DFT results

r2SCAN predicts that RbTeO2F (Cm) has a D_calc of 4.44 g/cc, a ΔE vs. competing phases of 93 meV/atom and a cohesive energy of the solid of 3.64 eV atom⁻¹.

linear response in PBEsol gives Li2PdIn (F-43m) an electron-phonon coupling strength of 0.37.

r2SCAN predicts that Zr5Pb3Sb (P63/mcm) has a V/N of 23.1 Å³ per atom.

DD-r2SCANH with spin-orbit coupling predicts that ZnAlSbTe (R3m) has a bandgap difference (lowest direct − fundamental, DD-r2SCANH) of 0.00 eV.